First-principles data

PBE0-D3(BJ)//ωB97X-D3(BJ) gives the gas-phase dissociation Se(SiMe3)F → Se(SiMe3) + F (remark: not checked against measurements) a bond dissociation energy at 0 K of 3.24 eV.

ωB97X-D3(BJ) gives gaseous SiHCl2NHC(CH3)3 an electric dipole moment of 2.89 D.

r²SCAN on r²SCAN+rVV10 geometries predicts that an Al atom (in C2H6Al; bonded to 2 C, and to O and 2 Ru of the surface) of reacted AlMe3 (split into C2H6Al (on O and Ru) and CH3 (on Ru)) on Ru(0001), with a quarter layer of O in hcp hollows (2×2) (coverage 0.99 per nm²) (remark: other products may be lower) has a Bader atomic charge q(Al) in the electronic ground state of 2.25 e, a QTAIM charge of Al in the presence of the core hole, including the hole's charge of 1.99 e and a Bader electrons gained by the adsorbate upon core-hole creation (overestimates the charge transfer) of 0.98.

HSE06-D3(BJ)//r²SCAN+rVV10 with a ωB97M-V cluster correction gives the reaction Br* + H* → HBr(g) (recombinative desorption) at the two atoms of one dimer (Si-Br and Si-H) on H-terminated Si(001)-(2×1) except at the reaction site (cell cross-section 2.36 nm² parallel to the surface) (remark: not checked against measurements) a reaction energy to the separated products of 3.21 eV, an E_rxn, adsorbed final state, no desorption of 3.04 eV and a desorption energy of the gas-phase product of 0.18 eV.

binary-encounter-Bethe (BEB) theory on Hartree-Fock orbitals with an ωB97M-V threshold predicts that gaseous BeI (name: beryllium monoiodide) (remark: not checked against measurements) has a total electron impact ionisation cross-section at 70 eV of 7.48 Å², a total electron impact ionisation cross-section at 100 eV of 6.72 Å², a total electron impact ionisation cross-section at 200 eV of 4.77 Å², a total electron impact ionisation cross-section at 500 eV of 2.58 Å² and a total electron impact ionisation cross-section at 1000 eV of 1.51 Å².

ωB97M-V/SMD//B3LYP-D4 with no outer waters predicts that the aqueous conversion of [SbF2(OH)3]²⁻ (roughly square pyramidal, singlet) to [SbOF2(OH)]²⁻ (seesaw, singlet) (water in the balanced reaction taken as liquid) (remark: not checked against measurements) has a standard Gibbs free energy change at 25 °C of 17.7 kJ mol⁻¹.

r²SCAN+rVV10 gives one N2 molecule in SiCO glass without hydrogen (carbon content 9 at.%, represented by Si42C10O64) (remark: not checked against measurements; the glass is a bond-switching model; for the intact gas, which may also react with the glass; in some cells the top is approximate, as no saddle converged) an overall permeation barrier along the optimal minimum-energy path (MEP) through the glass, referenced to the isolated gas species (5-cell median) of 0.61 eV, a gas permeation activation barrier with zero-point vibrational energy (free gas to the highest point on the easiest path through the amorphous matrix, median for 5 cells) of 0.66 eV, a diffusion energy barrier ΔE_diff (top of the easiest pathway through the glass, with the lowest-energy site as zero), median value for 5 cells of 0.92 eV and a zero-point-corrected migration barrier (maximum along the most favorable pathway through the glass, referenced to the deepest site, median of 5 simulation cells) of 0.95 eV.

HSE06-D3(BJ)//r²SCAN+rVV10 gives the etch step CF4(g) → CF3 (on 1 O and 1 Ti) + F (on 1 Ti) (CF4 breaking its C-F bond) on TiO2 (rutile, P4₂/mnm, clean (110) surface) (simulation cell with a 1.15 nm² cross-section parallel to the surface) (remark: not checked against measurements; sensitive to the slab's thickness) a forward activation barrier starting from the adsorbed reactant of 2.64 eV, a transition state energy with respect to the separated reactants of 2.34 eV, an energy barrier for the back reaction of 3.95 eV and an overall energy barrier (largest energy rise from any state to any later state) of 2.64 eV.

PBEsol on HSE06 geometries gives a vacant Si site in 4H-silicon carbide in P6_3mc, hexagonal (4H polytype, charge -1, spin 3/2, on the hexagonal site of Si, about C3v symmetry, nucleus: Si with 4 C at 1.89 Å, 4.66 Å from the atom with the most spin, mean of 3 alike) (remark: the isotropic part lacks core polarization) an A_iso(²⁹Si) of -1.43 MHz and a b(²⁹Si) (A∥ = a + 2b) of -0.30 MHz.

TASK gives interstitial H near the interface of SiO2 on Si(110) (0.0 Å into the Si from interface 2, bonded to 1 O at charge +1, bonded to 1 Si at charge -1) (remark: one site in one model; shallow levels aren't counted; its depth differs with its charge) a stable charge state q for E_F = E_V (Si) of 1 e and an equilibrium charge state at E_F = E_C in Si of -1 e.

r2SCAN meta-GGA gives an In atom (neighbours O at 2.08, 2.09, 2.13, 2.26 and 2.27 Å; nearest metal Zn at 3.10 Å; 2.35 Å from the defect) at an O vacancy (charge +1; the missing O was bonded to 3 In and 1 Zn; nearest metals In at 2.1 Å, In at 2.3 Å, In at 2.4 Å, Zn at 2.4 Å and Zn at 3.0 Å) in am-InGaZnO4 (remark: a learned potential made the glass; it may ionize in a larger cell; this form is never the stable one in HSE06) a s-like net spin within the atom's PAW radius of 0.012 electrons, a p-electron spin moment of the atom within its PAW sphere of 0.002 electrons and a d contribution to the atomic spin moment inside the PAW sphere of 0.001 electrons.

ωB97M-V//PBE0-D3(BJ) gives the gas-phase reaction SbH2(OiPr) → SbH + iPrOH (remark: not checked against measurements) an enthalpy of reaction at 298 K of 92.8 kJ mol⁻¹, a free energy change ΔG for the reaction at 298 K, 1 bar of 49 kJ mol⁻¹, a free energy change ΔG for the reaction at 500 K, 1 bar of 19 kJ mol⁻¹ and a free energy change ΔG for the reaction at 700 K, 1 bar of -12 kJ mol⁻¹.

HSE06 hybrid DFT gives a vacancy of Zn next to interstitial H in wurtzite ZnO in P63mc (charge 0, spin 1/2, about C1 symmetry, nucleus: Zn with 4 O at 1.93 to 2.01 Å, 2.01 Å from the atom with the most spin) a zinc-67 nuclear quadrupole coupling constant (NQCC) of 17.7 MHz, an EFG asymmetry parameter η of 0.07, a Voronoi atomic spin population ρ of 0.008 electrons, a spin-up minus spin-down s occupation in the atom's PAW sphere of -0.005 electrons, an atomic p spin population ρ_p (PAW sphere) of -0.006 electrons and an integrated d spin density inside the atomic PAW sphere of 0.019 electrons.

binary-encounter-Bethe (BEB) theory on Hartree-Fock orbitals with an ωB97M-V threshold gives gaseous TaCl3I (name: trichloroiodotantalum) (remark: not checked against measurements; Hartree-Fock's electronic state may differ from DFT's) an electron-impact ionization rate constant (Maxwellian EEDF, T_e = 2 eV) of 5.9e-16 m³/s, an electron-impact ionization rate constant (Maxwellian EEDF, T_e = 3 eV) of 4.2e-15 m³/s, an electron-impact ionization rate constant (Maxwellian EEDF, T_e = 5 eV) of 2.6e-14 m³/s and an electron-impact ionization rate constant (Maxwellian EEDF, T_e = 10 eV) of 1.3e-13 m³/s.

r2SCAN meta-GGA predicts that In-substituted wurtzite Al0.75Sc0.25N (2.08% cation-site substitution) (zero pressure, single Al35Sc12InN48 SQS realization, uniform (no nucleation or domain walls) switching through the layered hexagonal structure) (remark: the same calculation in r2SCAN+rVV10 missed its lab check; real films switch at far lower fields) has an ideal coercive field from the steepest point of the switching energy profile, forward of 19.4 MV/cm and an ideal coercive field from the steepest point of the switching energy profile, backward of 18.4 MV/cm.

r²SCAN+rVV10 gives wurtzite Al0.67Sc0.33N with B on 8.33% of the cation sites (stress-free, one quasi-random Al28Sc16B4N48 cell, lowest unconstrained path found for polarization reversal in 48 formula units) (remark: not checked against measurements) an energy barrier for polarization reversal of 52.1 meV per formula unit.

r²SCAN on r²SCAN+rVV10 geometries gives the reaction Si-O + HBr → Si-Br + H-O of one molecule with one Si-O bond in low-k organosilicate glass (SiCOH) with a 1:1 CH3:Si ratio (Si22C22O33H66 supercell) (at one 1.64 Å bond picked for a low transition state, with the attacked Si bonded to O at 1.61, O at 1.64, O at 1.64 and C at 1.84 Å, and the leaving O to 2 Si at an angle of 127° to the bond) (remark: not checked against measurements; the glass is a bond-switching model) an E(pre-reaction complex) − E(empty glass) − E(free molecule) of -0.24 eV.

ωB97M-V/SMD//B3LYP-D4 with 12 explicit outer waters plus a DLPNO-CCSD(T) correction found without them predicts that the aqueous equilibrium [VOF(OH)2] + HF + H2O ⇌ [VOF2(OH)(H2O)2] (remark: not checked against measurements, and ωB97M-V/SMD's mean absolute error on binding constants is 1.8 log units; a large T1 diagnostic; a species often fell apart among outer waters; a species may have a lower form) has a log K_eq at 25 °C of 2.5.

transition-state theory on optB88-vdW//r²SCAN+rVV10 (no better than guessing on published processes) gives the initial uptake of BCl3 with no inhibitor on H-terminated Ge(100)-(2×1) (one H per dimer atom) vs. a-SiO2 (4.1 OH/nm²) (under 10 Pa of precursor) (remark: r2SCAN+rVV10 missed its lab check on sticking probabilities; first steps on ideal surfaces, not a film's selectivity; one patch of a glass that a learned potential made; the limits are for a further step that takes 1 s or no time; the slab has a lower form; this approach missed its lab check on selectivity) a lower bound on log10 of the ratio of the uptake rate on H-terminated Ge to that on SiO2 at 400 °C of -10.5, a lower bound on log10 of the ratio of the uptake rate on H-terminated Ge to that on SiO2 at 500 °C of -9.1, a lower bound on log10 of the ratio of the uptake rate on H-terminated Ge to that on SiO2 at 600 °C of -8.0, a log₁₀ of the H-terminated Ge to SiO2 uptake-rate ratio at 400 °C (upper limit) of -3.4, a log₁₀ of the H-terminated Ge to SiO2 uptake-rate ratio at 500 °C (upper limit) of -3.0 and a log₁₀ of the H-terminated Ge to SiO2 uptake-rate ratio at 600 °C (upper limit) of -2.6.

LAK ΔSCF on r²SCAN geometries predicts that an O atom (neighbours Zn at 2.00 Å (which has 4 O), In at 2.11 Å (5 O), In at 2.19 Å (5 O), In at 2.40 Å (6 O); 3.39 Å from the defect) at an O vacancy holding one H (charge +1; as H on metal; the missing O was bonded to 4 In and 1 Zn; nearest metals Zn at 1.9 Å, In at 2.4 Å, In at 2.6 Å, In at 2.8 Å and In at 2.8 Å) in amorphous ternary oxide containing indium and zinc in a mole ratio of 5 to 1 (remark: not checked against measurements; a learned potential made the glass; without the cell's charged background, about 0.2 eV higher per unit of positive charge) has an O 1s chemical shift in binding energy, referenced to the average of all O sites in the defect-free film of 0.28 eV.

r²SCAN+rVV10 gives Si2Cl6 on an amorphous SiO2 surface with an Si-CH3 density of 4.1 nm⁻² (adsorbed without dissociation, 0.69/nm²) (remark: not checked against measurements; one small patch, and a learned potential made the glass) an E_ads (negative for stable adsorption) of -0.50 eV.

r²SCAN on r²SCAN+rVV10 geometries predicts that a vacancy on the O sublattice at the 180° ferroelectric domain wall on (010) in polar orthorhombic (Pca2₁) HfO2 (3-coordinate O site, defect at (0.25, 0.75, 0.25) of the nonpolar prototype cell, charge state +2, one per 53 Å² of a Pbca-type wall that reverses the tetragonal pattern, keeps polar-layer registry and moves with O crossing the cation plane) (remark: not checked against measurements; uncorrected for its images' field, which can attract the wall) has an easier-direction activation barrier for a domain-wall step across the defect of 1.028 eV, an energy barrier for the DW to step through the point defect, hard direction of motion of 1.109 eV, an overall DW propagation barrier across the defect site (easier direction) of 1.176 eV and an E_a for domain-wall motion past the defect (overall, hard direction) of 1.177 eV.

TASK on r²SCAN geometries predicts that hexagonal GaN (P63mc) with Se substituting for 2.78% of the N atoms (1.2×10²¹ cm⁻³) (periodic neutral impurities, r2SCAN lattice of the undoped host, spin-orbit coupling neglected) (remark: the same calculation in HSE06 missed its lab check) has a calculated ΔE_g (undoped host, same electron density, jellium background) of -0.045 eV, an absorption-edge blueshift for the pristine host with as many added electrons and a uniform compensating background of 1.480 eV, an optical effective mass of the undoped host with the same number of electrons added in a jellium background of 0.444 mₑ and an unscreened Drude plasma energy with the dopants replaced by jellium at the same free-electron density of 1.95 eV.

optB88-vdW//rev-vdW-DF2 predicts that the surface reaction SiHCH3(a) → CH3(a) + SiH(a) over Ni-terminated Ni2Si(100) (δ phase, axes b < a < c) (remark: not checked against measurements) has a ΔE of reaction with adsorbates at infinite separation of 0.47 eV.

DFT (PBEsol) gives the polar Pca2₁ phase of HfO2 with 6.25 cat.% Y and compensating vacancies on 1.56% of O sites (stress-free, one Hf30Y2O63 SQS, homogeneous ferroelectric reversal along the tetragonal-mediated path) (remark: the tetragonal structure is distorted) a P_sp (half the switching charge along c) of 49.5 μC cm⁻².

r2SCAN meta-GGA gives a Ga atom (bonded to 4 O; to 5 O without the defect; 3.72 Å from the defect) at an O vacancy (charge 0; the missing O was bonded to 2 In and 2 Ga; nearest metals Ga at 1.8 Å, In at 1.8 Å, Ga at 2.2 Å, In at 2.8 Å and Ga at 3.5 Å) in amorphous ternary oxide containing indium and gallium in a mole ratio of 1 to 2 (remark: such values missed their lab check; a learned potential made the glass; includes a lasting rearrangement of the glass) a C_Q (e²qQ/h) of ⁷¹Ga of 16.8 MHz and an EFG asymmetry parameter η of 0.77.

r²SCAN+rVV10 predicts that the reaction Si-N + HCl → Si-Cl + H-N of one molecule with one Si-N bond in amorphous SiOCN with 11 at.% H (Si40O40N18C10H14 model) (at one 1.81 Å bond picked as typical, with the attacked Si bonded to 2 O and 2 N, and the leaving N to 3 Si at angles of 106° and 127° to the bond, in the product) (remark: the glass is a bond-switching model) has a distance of the departing nitrogen atom from the attacked silicon atom of 2.86 Å, a separation between the Si under attack and the incoming molecule's Cl of 2.11 Å, a r(Cl_mol···H_transferred) of 1.97 Å and a distance between the leaving-group nitrogen and the transferring hydrogen of 1.03 Å.

LAK ΔSCF on r²SCAN geometries gives an O atom (neighbours Zn at 1.97 Å (which has 3 O), Zn at 1.99 Å (4 O), In at 2.12 Å (6 O), Zn at 2.15 Å (4 O); H at 2.24 Å; 2.04 Å from the defect) at an O vacancy holding one H (charge -1; as H on metal; the missing O was bonded to 4 Zn; nearest metals Zn at 1.5 Å, Zn at 1.7 Å, In at 2.1 Å, Zn at 2.7 Å and Zn at 3.3 Å) in amorphous In-Ga-Zn oxide (In:Ga:Zn = 1:1:4) (remark: not checked against measurements; a learned potential made the glass; it may ionize in a larger cell; metals trap two of the electrons, and in HSE06 such forms are almost never as stable as charge +1; without the cell's charged background, about 0.2 eV higher per unit of positive charge) an O 1s chemical shift in binding energy, referenced to the average of all O sites in the defect-free film of -0.90 eV.

ωB97X-D3(BJ) gives gaseous CF3CH2⁻ (singlet, anion of: 2,2,2-trifluoroethyl radical) a zero-point energy of 0.993 eV, a min. harmonic vib. freq. of 241 cm⁻¹ and a highest vibrational frequency in the harmonic approximation of 3162 cm⁻¹.

harmonic transition-state theory on RPBE//rev-vdW-DF2 gives the reaction Ir(acac)3* → Ir(CH3C(O)CC(CH3)O)(acac)2* + H* on Ir(111) precovered with 23.6 B per nm² (1.61 nm² cell, acac: acetylacetonate) (remark: the search may have missed a lower arrangement of the layer) a log10 of the rate constant of the forward reaction in s⁻¹ at 200 °C of 1.6, a log10 of the rate constant of the forward reaction in s⁻¹ at 300 °C of 3.6, a log10 of the rate constant of the forward reaction in s⁻¹ at 400 °C of 5.0 and a common logarithm of the reaction probability per molecule striking the surface from the gas at 300 °C of -17.6.

RPBE//rev-vdW-DF2 predicts that CH3 on Al/Ni-terminated NiAl(110) with 8.5 preadsorbed CO per nm² (0.94 nm² of surface per periodic cell) (remark: the same calculation in rev-vdW-DF2 missed its lab check on clean surfaces) has an adsorption energy (negative values indicate binding) of -0.61 eV and a weakening of adsorption relative to the clean surface (positive if weaker) of 0.51 eV.

HSE06 + one-dimensional multiphonon theory predicts that a Hg-for-Zr substitution in monoclinic zirconium dioxide in P2_1/c, monoclinic (total spin moment of 0 μB in the 0 charge state and 1 μB in the -1 charge state, with a metastable structure in the 0 charge state) (remark: a lower electronic state was found; one charge is never the lowest (negative U); the host also self-traps holes; near or past the s-wave limit, so it only shows fast capture; such values missed their lab check badly, and real capture can be far faster) has a hole capture cross-section σ_p at 300 K via direct multiphonon emission, defect charge q = -1 before capture of 1.8e-14 cm², a hole capture cross-section σ_p at 150 K via direct multiphonon emission, defect charge q = -1 before capture of 4e-14 cm², a hole capture cross-section σ_p at 450 K via direct multiphonon emission, defect charge q = -1 before capture of 1e-14 cm², a hole capture coefficient C_p at 300 K by direct multiphonon capture, initial charge state -1 of 1.1e-07 cm³/s and a thermal activation energy of σ_p near 300 K, hole capture by the defect in charge state -1 of -0.03 eV.